| Crystal | Symmetry | Case | Method | Result |
|---|---|---|---|---|
| In2Te5 (indium telluride) | No. 12 | +0.75% uniaxial strain along [010] | rVV10 | elastic strain energy 0.259 meV atom⁻¹; tension-positive uniaxial stress 0.310 GPa |
| intermetallic Pt2Ag | No. 139 | - | SCAN+rVV10 | N(E) within ~0.2 eV of EF 1.092 states/eV per atom; ⟨vF⟩ 3.591 10⁵ m/s |